Calculated properties

DFT (PBEsol) gives a neutral In-on-Y antisite (In$_{\mathrm{Y}}$) (14-fold site) in In$_{2}$RhY$_{6}$ [P$\bar{6}$2m, hexagonal] (cell size N$_{atoms}$ = 27) a density of states within about 0.4 eV of the Fermi level of 1.181 states/eV per atom. DFT (PBEsol) predicts that a (11$\bar{2}$0)-oriented ScYCS surface [P6$_{3}$mc, hexagonal] (3.5 Å thick film) has an electron affinity of 2.30 eV. hybrid DFT (HSE06) gives the neutral F self-interstitial (F$_{\mathrm{i}}$) in GaBaNaF$_{6}$ [P312, trigonal] (cell size N$_{atoms}$ = 27) a computed widest gap near the Fermi level of 4.636 eV, a computed gap between filled and empty levels of 3.864 eV, a net spin moment of the cell of 1 μB and a largest spin moment on one atom of 0.661 μB. DFT (r2SCAN) gives CuAgLiPS$_{4}$ [Aem2, orthorhombic] an energy of formation of -0.58 eV/atom. DFT (r2SCAN) gives As substituting for S (site 2 of 2) in a sheet of Mo2S2SeTe (25% As) (remark: doubtful) a work function of 5.22 eV. DFT (r2SCAN) gives a (010)-oriented InSc$_{3}$N$_{4}$ surface [Pmmn, orthorhombic] (11.3 Å thick film) an electron affinity of 2.89 eV. DFT (PBEsol) predicts that a neutral Al-site vacancy (V$_{\mathrm{Al}}$) (site 2 of 3) in Al$_{3}$Zn$_{3}$Ti$_{2}$ [Pmmm, orthorhombic] (32-atom supercell, elemental reference states) has a defect formation energy of 2.19 eV. DFT (r2SCAN) gives Se replacing S (Se$_{\mathrm{S}}$) (site 3 of 3) in Pt$_{2}$S$_{3}$ [C2/m, monoclinic] (1 of 18 replaced) (remark: doubtful: it includes the strain energy of another functional's geometry) a substitution energy of 0.10 eV. mBEEF gives a neutral O-site vacancy (V$_{\mathrm{O}}$) in CuBaO$_{2}$ [P3$_{1}$21, trigonal] (36-atom supercell, elemental reference states) (remark: doubtful: it includes the strain energy of another functional's geometry) a defect formation energy of 2.05 eV. DFT (LDA) predicts that a neutral K vacancy in KYO2 [P63/mmc] (32-atom cell) has a net spin moment of the cell of 0.998 μB and a largest spin moment on one atom of 0.080 μB. r2SCAN+D4 gives a (10$\bar{1}$1)-oriented In$_{6}$Ag$_{7}$ surface [R$\bar{3}$m, rhombohedral] (4.8 Å thick film) a work function of 4.17 eV. DFT (r2SCAN) predicts that a neutral Sr-site vacancy (V$_{\mathrm{Sr}}$) (3-fold site) in SnPd$_{2}$Sr$_{5}$ [Fmmm, orthorhombic] (32-atom supercell, elemental reference states) has a defect formation energy of 1.38 eV. MS1 gives Ga replacing As (Ga$_{\mathrm{As}}$) in Ag$_{3}$AsO$_{4}$ [P$\bar{4}$3n, cubic] (1 of 4 replaced) a density of states within about 0.4 eV of the Fermi level of 0.428 states/eV per atom. TASK gives Sn$_{2}$Pb$_{3}$SeTe$_{4}$ [Cm, monoclinic] a computed widest gap near the Fermi level of 0.978 eV and a computed gap between filled and empty levels of 0.978 eV. GAM gives Cu replacing Rh (Cu$_{\mathrm{Rh}}$) in RhMn$_{3}$Nb$_{2}$ [P6$_{3}$/mmc, hexagonal] (1 of 6 replaced) a density of states within about 0.4 eV of the Fermi level of 1.140 states/eV per atom. r2SCAN+SOC gives Pd3Te4 [C2/m] (remark: doubtful: it includes the strain energy of another functional's geometry) an energy of formation of -0.34 eV/atom. DFT (r2SCAN) gives a neutral Mg-site vacancy (V$_{\mathrm{Mg}}$) in Au$_{4}$YMg$_{2}$Sr [R$\bar{3}$m, rhombohedral] (cell size N$_{atoms}$ = 32) a density of states within about 0.4 eV of the Fermi level of 0.489 states/eV per atom. DFT (r2SCAN) predicts that a (110)-oriented Zn$_{4}$AgBa$_{5}$ surface [P4/mmm, tetragonal] (8.5 Å thick film) has a density of states within about 0.2 eV of the Fermi level of 0.963 states/eV per atom. MS-PBEl gives a (001) film of ZrIr2Si (about 10 Å thick (on the ordered crystal's own axes), with Ni for the outermost Ir) a work function of 3.98 eV. DFT (r2SCAN) gives NiBe$_{6}$O$_{8}$ [Fm$\bar{3}$m, cubic] a hole mass (harmonic mean over directions) of 1.110 m_e, a shear modulus (Hill average) of 135.1 GPa, a Young's modulus (Hill average) of 338.1 GPa, an elastic constant C11 of 303.9 GPa, an elastic constant C12 of 187.2 GPa and an elastic constant C44 of 234.4 GPa. r2SCAN+rVV10+SOC predicts that a neutral Ru-site vacancy (V$_{\mathrm{Ru}}$) in Ga$_{2}$InRuSc$_{4}$ [R$\bar{3}$m, rhombohedral] (32-atom supercell, elemental reference states) has a defect formation energy of 1.45 eV. r2SCAN+D3(BJ) gives a neutral Mo-site vacancy (V$_{\mathrm{Mo}}$) (next to 2 Mo, 5 Se and 1 Te) in Mo$_{2}$Se$_{3}$Te [Pm, monoclinic] (24-atom supercell, elemental reference states) a defect formation energy of 3.00 eV. DFT (r2SCAN) predicts that GaZn$_{2}$AgSe$_{4}$ [Fmm2, orthorhombic] has a hole mass (harmonic mean over directions) of 0.314 m_e. r2SCAN50 gives Hg replacing Cd (Hg$_{\mathrm{Cd}}$) in CdFr$_{2}$Se$_{2}$ [Ibam, orthorhombic] (1 of 6 replaced) a computed widest gap near the Fermi level of 4.626 eV and a computed gap between filled and empty levels of 4.626 eV.